crystal & symmetry & system & method & remark & result \\
\hline
baddeleyite-type TiO2 & P21/c & +3% biaxial strain in the (100) plane & PBEsol & - & ΔE vs. the undeformed cell 18.51 meV/atom \\
Pb2 Pd1 & No. 140 & +1.5% (001) biaxial strain & PET-OMat-S (machine-learned potential) & - & ΔE vs. the undeformed cell 2.389 meV/atom; mean in-plane stress σ$_{∥}$ (positive = tensile) 0.909 GPa \\
Ti5Nb & Pmmm & +2.4% biaxial strain in the (010) plane, other dimensions held & PET-MAD-S 1.6 (machine-learned potential) & doubtful: it relaxed to a cell whose proportions differ from the given one's by over 8% & ΔE vs. the undeformed cell 14.10 meV/atom; mean in-plane stress σ$_{∥}$ (positive = tensile) 5.373 GPa \\
In2 S1 Se1 & - & two-dimensional crystal, both in-plane lattice constants changed by +2.4% & PBEsol & - & ΔE vs. the undeformed cell 7.343 meV/atom; average in-plane stress σ$_{2D}$ (+ tensile, − compressive) 1.660 N/m \\